Formula  Functional  Remark  ΔE_rxn (species adsorbed separately) [eV]
AlHCl(a) → AlCl(a) + H(a) on the Al-terminated (101̄1) face of Ni₂Al₃  RPBE//rev-vdW-DF2  this method puts whole depositions too far uphill  -0.30